Simulation summary

1. ordered PtNiSi0.5Ge1.5 (space group Pm, monoclinic), ε_biax = +2% in the (001) plane, all other strains zero: PBE electronic density of states near the Fermi level (within about 0.2 eV) 0.346 states/eV per atom